We ran r²SCAN+rVV10 on a Cl atom (bonded to W, and to 2 Rh of the surface; one of 2 alike) of intact adsorbed WCl6 on clean Rh(111) surface (coverage 1.01 × 10¹⁴ cm⁻²) (remark: at best metastable, as a reacted form is lower) and found that its Cl–W bond length is 2.57 Å, its minimum adsorbate–substrate bond length d(Cl–Rh) is 2.35 Å, its d_max(Cl–Rh) to the surface is 2.41 Å and its vertical distance above the highest heavy atom of the adsorbate-free surface is 2.0 Å.